Compound	System	Method	Remark	Final-state energy EFS measured from the neutral passivated site and gas-phase H2O at infinite separation [eV]
an As dangling bond (backed by one As, one Ga and one In) near the interface of Al2O3 on As-terminated In0.5Ga0.5As(001)	1.3 Å into the In0.5Ga0.5As from interface 1, the upper As-terminated (001) face of In0.5Ga0.5As against Al2O3, total charge 0, reaction: As-H + H2O → As-OH + H2	DFT-r2SCAN	one path at one site in one model; an end point may not be fully relaxed; the path dips below its end; not checked against measurements	0.04